DFT results

Compound	Space group	System	Theory	Workfunction [eV]
cubic V$_3$Ni(110) slab	Pm$\bar{3}$n	-	r2SCAN	4.10
orthorhombic Hf$_2$Sn(012) slab	Pnma	-	r2SCAN	4.06
monoclinic Fe$_3$Pd$_8$(31$\bar{2}$) slab	C2/m	-	r2SCAN	4.82
tetragonal Ta$_4$MnSi$_3$(102) slab	I4/mcm	-	r2SCAN	4.24
Zr3B4C	R-3m	(01-18) surface	r2SCAN	3.92
orthorhombic ZrCuSi(112) slab	Pnma	-	r2SCAN	4.19
cubic Ni$_2$HfGa(111) slab	Fm$\bar{3}$m	no spin	r2SCAN	4.87
tetragonal TaNb$_4$S$_4$(120) slab	I4/m	-	PBEsol	3.75
orthorhombic La$_2$BeB$_7$(011) slab	Pnma	-	r²SCAN+rVV10	3.14
tetragonal Ba$_2$ScGaSnO$_3$(100) slab	P4/nmm	-	r2SCAN	2.57
cubic Ni$_4$N(111) slab	-	-	r2SCAN	5.20
cubic Zr$_3$Al(110) slab	Pm$\bar{3}$n	-	r2SCAN	3.67